crystal & case & theory & remark & result \\
\hline
O at an interstitial site in amorphous In-Ga-Zn oxide (In:Ga:Zn = 2:1:1 at. ratio) & at a site where it rests at charge 0 as a peroxide ion, with O bonded to Ga at 1.87 Å, In at 2.22 Å, and O bonded to Zn at 2.12 Å, In at 2.13 Å, In at 2.50 Å & r2SCAN & a learned potential made the glass; not checked against measurements, and a related check on crystals missed; a single hole may be bound too weakly; one site in one model; includes a lasting rearrangement of the glass & transition level below conduction band (0/-1) 0.69 eV; transition level below conduction band (-1/-2) 0.99 eV; transition level above valence band (0/-1) 0.70 eV; transition level above valence band (-1/-2) 0.39 eV \\
chlorine substituting for oxygen in amorphous indium zinc oxide with In:Zn = 1:2 & in place of an O atom that was bonded to two Zn (2.02, 2.04 Å) and two In (2.09, 2.16 Å) & r2SCAN & a learned potential made the glass; not checked against measurements; one site in one model; in a larger cell the conduction band may take its electrons & transition level below conduction band (+1/-1) -1.41 eV \\
fluorine substituting for oxygen in amorphous indium gallium oxide with In:Ga = 1:5 & Ga–O bond distances of 1.85, 1.85 and 1.89 Å at this oxygen site before the defect is introduced & HSE06 (relaxed in HSE06) & a learned potential made the glass; not checked against measurements; one site in one model; the ion has left its site, so it's more like an interstitial near a neutral vacancy & transition level below conduction band (+1/-1) -0.30 eV \\
single Cl-for-O substitution in an amorphous oxide with cation composition In:Ga:Zn = 1:3:6 & O site, original bond lengths 1.83 Å (Ga), 2.04 Å (Zn), 2.13 Å (In) & HSE06 & a learned potential made the glass; not checked against measurements; one site in one model & transition level below conduction band (+1/-1) -0.52 eV \\
oxygen interstitial in a-InGaZnO$_{4}$ & site where it relaxes to a peroxide ion in the 0 charge state, with one O coordinated to In at 2.16 and 2.40 Å and the other to Ga at 1.86 Å and In at 2.24 Å & DD-PBE0 & a learned potential made the glass; not checked against measurements, and a related check on crystals missed; one site in one model & transition level below conduction band (0/-2) 1.68 eV; transition level above valence band (0/-2) 1.65 eV \\
interstitial O in amorphous In-Ga-Zn oxide (In:Ga:Zn = 2:3:1) & at a site where it rests at charge 0 as a peroxide ion, with O bonded to In at 2.10 Å, In at 2.13 Å, and O bonded to Ga at 1.91 Å, In at 2.33 Å & r2SCAN & a learned potential made the glass; not checked against measurements, and a related check on crystals missed; the RPA puts such levels lower in energy; one site in one model & transition level below conduction band (0/-2) 0.92 eV \\
single N-for-O substitution in an amorphous oxide with cation composition In:Ga:Zn = 2:2:1 & fourfold O site in the pristine host, with Ga at 1.93 Å, In at 2.09 and 2.15 Å, and Zn at 2.15 Å & HSE06 & a learned potential made the glass; not checked against measurements, and a related check on crystals missed; a single hole may be bound too weakly; one site in one model & transition level below conduction band (+1/0) 0.84 eV; transition level below conduction band (0/-1) 0.76 eV; transition level above valence band (+1/0) 1.65 eV; transition level above valence band (0/-1) 1.73 eV \\
N on O's site in amorphous In-Ga-Zn oxide (In:Ga:Zn = 3:2:1) & at an O site originally bonded to Ga at 1.97 Å, In at 2.12 Å, In at 2.19 Å, In at 2.22 Å & HSE06 (relaxed in HSE06) & a learned potential made the glass; not checked against measurements, and a related check on crystals missed; the RPA puts such levels lower in energy; one site in one model & transition level below conduction band (+1/-1) 0.87 eV \\
an interstitial O2 molecule in amorphous In-Ga-Zn oxide (In:Ga:Zn = 5:1:6) & at a site beside a void where it rests at charge 0 as a triplet O2 molecule, with O bonded to Zn at 2.27 Å, and O bonded to no metal & DD-PBE0 & a learned potential made the glass; not checked against measurements, and a related check on crystals missed; one site in one model & transition level below conduction band (0/-2) 0.87 eV; transition level below conduction band (0/-1) 1.02 eV; transition level below conduction band (-1/-2) 0.72 eV \\
N on O's site in amorphous In-Ga-Zn oxide (In:Ga:Zn = 1:3:2) & at an O site originally bonded to Ga at 1.86 Å, Ga at 1.87 Å, Ga at 2.19 Å, In at 2.30 Å & HISS & a learned potential made the glass; not checked against measurements, and a related check on crystals missed; one site in one model; includes a lasting rearrangement of the glass & transition level below conduction band (+1/-1) 1.56 eV; transition level above valence band (+1/-1) 2.13 eV \\
H_i defect in amorphous In-Ga oxide, cation ratio In:Ga = 1:1 & model 7 (180 atoms/cell) & HISS & a learned potential made the glass; not checked against measurements & transition level below conduction band (+1/-1, between each charge's most stable site, counting only the hydride at -1) -0.78 eV; transition level below conduction band (+1/-1, between each charge's most stable site) -0.42 eV \\
single F-for-O substitution in an amorphous oxide with cation composition In:Ga:Zn = 3:1:1 & parent site O, CN = 4: Ga (2.00 Å), In (2.19, 2.32, 2.34 Å) & HISS & a learned potential made the glass; not checked against measurements; one site in one model & transition level below conduction band (+1/-1) -0.50 eV \\
N on O's site in amorphous Ga-Zn oxide (Ga:Zn = 5:1) & at an O site originally bonded to Ga at 1.83 Å, Ga at 1.86 Å, Ga at 1.93 Å & r2SCAN & a learned potential made the glass; not checked against measurements, and a related check on crystals missed; a single hole may be bound too weakly; one site in one model & transition level below conduction band (+1/0) 1.47 eV; transition level above valence band (+1/0) 0.69 eV \\
an interstitial O2 molecule in amorphous In-Zn oxide (In:Zn = 1:1) & mean over sites beside voids & DD-PBE0 & a learned potential made the glass; not checked against measurements, and a related check on crystals missed; the sites that gave a value needn't be typical & transition level below conduction band (0/-1) 0.81 eV \\
chlorine substituting for oxygen in amorphous indium gallium oxide with In:Ga = 1:2 & Ga–O bond distances of 1.86, 1.87 and 2.06 Å at this oxygen site before the defect is introduced & HISS & a learned potential made the glass; not checked against measurements; one site in one model; includes a lasting rearrangement of the glass & transition level below conduction band (+1/-1) -0.62 eV \\
single F-for-O substitution in amorphous-phase Ga$_{2}$O$_{3}$ & Ga–O bond distances of 1.84, 1.84 and 1.91 Å at this oxygen site before the defect is introduced & r2SCAN & a learned potential made the glass; not checked against measurements; one site in one model; may include the glass's own relaxation; the ion has left its site, so it's more like an interstitial near a neutral vacancy & transition level below conduction band (+1/-1) 0.15 eV \\
nitrogen substituting for oxygen in amorphous indium zinc oxide with In:Zn = 1:5 & in place of an O atom that was bonded to two Zn (2.00, 2.11 Å) and two In (2.15, 2.21 Å) & DD-PBE0 & a learned potential made the glass; not checked against measurements, and a related check on crystals missed; a single hole may be bound too weakly; one site in one model & transition level below conduction band (+1/0) 0.58 eV; transition level below conduction band (0/-1) 0.80 eV; transition level above valence band (+1/0) 2.32 eV; transition level above valence band (0/-1) 2.10 eV \\
O_i defect in amorphous Ga-Zn oxide, cation ratio Ga:Zn = 2:1 & local structure when q = 0: peroxide unit, one O bound to Ga/Zn/Zn at 1.90/2.15/2.31 Å, the other to Zn/Zn at 2.01/2.04 Å & HSE06 (relaxed in HSE06) & a learned potential made the glass; not checked against measurements, and a related check on crystals missed; one site in one model & transition level below conduction band (0/-1) 1.50 eV; transition level below conduction band (-1/-2) 1.68 eV; transition level above valence band (0/-2) 1.53 eV; transition level above valence band (0/-1) 1.62 eV; transition level above valence band (-1/-2) 1.44 eV \\
nitrogen substituting for oxygen in amorphous gallium zinc oxide with Ga:Zn = 1:2 & site: O, original bonds: O–Ga 1.83 Å, O–Ga 1.85 Å, O–Zn 1.99 Å & HSE06 & a learned potential made the glass; not checked against measurements, and a related check on crystals missed; the RPA puts such levels lower in energy; one site in one model & transition level below conduction band (+1/-1) 1.53 eV \\
single F-for-O substitution in an amorphous oxide with cation composition In:Ga:Zn = 2:1:2 & site: O, original bonds: O–Ga 1.78 Å, O–Ga 1.91 Å, O–In 2.15 Å & DD-PBE0 & a learned potential made the glass; not checked against measurements; one site in one model & transition level below conduction band (+1/-1) -0.84 eV \\
missing oxygen atom in amorphous In-Ga-Zn oxide with In, Ga and Zn in the atomic ratio 4:1:1 & site average & HISS & a learned potential made the glass; not checked against measurements; leaves out sites that trap nothing, so probably too deep for the whole film; some of its traps are shallow in r2SCAN, and may ionise in a larger cell & transition level below conduction band (+2/0) -0.11 eV; transition level below conduction band (+2/0, after any downhill hop at each charge) -0.35 eV; transition level below conduction band (+2/0, with both charges kept at one site) 0.07 eV \\
peroxide defect (q = +2) formed by hole self-trapping in amorphous In-Zn oxide with In:Zn = 2:1 & localized within a few Å of an O site at the valence band maximum, originally coordinated by two Zn (1.88, 1.90 Å) and one In (2.05 Å) & r2SCAN & a learned potential made the glass; not checked against measurements, and a related check on crystals missed; a single hole may be bound too weakly; one site in one model; includes a lasting rearrangement of the glass; a lower form of another sort isn't counted & transition level below conduction band (+2/+1) 0.58 eV; transition level above valence band (+2/+1) 0.24 eV \\
O_i defect in amorphous In-Ga oxide, cation ratio In:Ga = 2:1 & local structure when q = 0: peroxide unit, one O bound to Ga/In/In at 2.07/2.31/2.55 Å, the other to In/In at 2.14/2.19 Å & r2SCAN & a learned potential made the glass; not checked against measurements, and a related check on crystals missed; the RPA puts such levels lower in energy; one site in one model & transition level below conduction band (0/-2) 0.55 eV \\
O at an interstitial site in amorphous In-Ga-Zn oxide (In:Ga:Zn = 10:1:1 at. ratio) & peroxide dumbbell when relaxed at charge 0, O–In 2.28/2.28 Å at one end, O–Ga 1.92 Å and O–In 2.23/2.60 Å at the other & DD-PBE0 & a learned potential made the glass; not checked against measurements, and a related check on crystals missed; a single hole may be bound too weakly; one site in one model; includes a lasting rearrangement of the glass & transition level below conduction band (0/-1) 0.63 eV; transition level below conduction band (-1/-2) 1.21 eV; transition level above valence band (0/-1) 2.09 eV; transition level above valence band (-1/-2) 1.51 eV \\
single N-for-O substitution in an amorphous oxide with cation composition In:Ga:Zn = 1:2:1 & site: O, original bonds: O–Ga 1.85 Å, O–Ga 1.86 Å, O–In 2.22 Å & HISS & a learned potential made the glass; not checked against measurements, and a related check on crystals missed; a single hole may be bound too weakly; one site in one model; includes a lasting rearrangement of the glass & transition level below conduction band (+1/0) 1.73 eV; transition level below conduction band (0/-1) 1.21 eV; transition level above valence band (+1/0) 2.01 eV; transition level above valence band (0/-1) 2.53 eV \\
O_i defect in amorphous In-Ga oxide, cation ratio In:Ga = 3:1 & at a site where it rests at charge 0 as a peroxide ion, with O bonded to In at 2.16 Å, In at 2.25 Å, In at 2.45 Å, and O bonded to Ga at 2.01 Å, In at 2.10 Å & r2SCAN & a learned potential made the glass; not checked against measurements, and a related check on crystals missed; a single hole may be bound too weakly; one site in one model; a lower form of another sort isn't counted & transition level below conduction band (0/-1) -0.09 eV; transition level below conduction band (-1/-2) 0.86 eV; transition level above valence band (0/-1) 1.36 eV; transition level above valence band (-1/-2) 0.41 eV \\
missing oxygen atom in amorphous In-Ga-Zn oxide with In, Ga and Zn in the atomic ratio 4:2:3 & model 3 (168 atoms/cell) & HISS & a learned potential made the glass; not checked against measurements; corrected for the glass's own relaxation & transition level below conduction band (+2/0, between each charge's most stable site) -0.03 eV \\
single F-for-O substitution in an amorphous oxide with cation composition In:Ga:Zn = 1:1:2 & local environment of the original O: Zn–O 1.94 and 2.00 Å, In–O 2.12 Å, Ga–O 2.14 Å & r2SCAN & a learned potential made the glass; not checked against measurements; one site in one model; includes a lasting rearrangement of the glass; in a larger cell the conduction band may take its electrons & transition level below conduction band (+1/-1) -0.75 eV \\
interstitial O in amorphous In2O3 & at a site where it rests at charge 0 as a peroxide ion, with O bonded to In at 2.13 Å, and O bonded to In at 2.11 Å, In at 2.17 Å & HISS & a learned potential made the glass; not checked against measurements, and a related check on crystals missed; a single hole may be bound too weakly; one site in one model; includes a lasting rearrangement of the glass & transition level below conduction band (0/-1) 0.39 eV; transition level below conduction band (-1/-2) 1.10 eV; transition level above valence band (0/-1) 2.61 eV; transition level above valence band (-1/-2) 1.91 eV \\
oxygen vacancy (V_O) in amorphous indium zinc oxide with In:Zn = 5:1 & model 4 (174 atoms/cell) & HISS & a learned potential made the glass; not checked against measurements & transition level below conduction band (+2/0, between each charge's most stable site) -0.37 eV \\
H_i defect in amorphous In-Zn oxide, cation ratio In:Zn = 1:3 & model 3 (153 atoms/cell) & r2SCAN & a learned potential made the glass; not checked against measurements; the RPA puts such levels lower in energy & transition level below conduction band (+1/-1, between each charge's most stable site, counting only the hydride at -1) -1.42 eV \\
fluorine substituting for oxygen in amorphous gallium zinc oxide with Ga:Zn = 1:1 & oxygen position formerly bound to one gallium (1.79 Å) and two zinc atoms (1.90, 1.95 Å) & HSE06 (relaxed in HSE06) & a learned potential made the glass; not checked against measurements; one site in one model; includes a lasting rearrangement of the glass & transition level below conduction band (+1/-1) -0.31 eV \\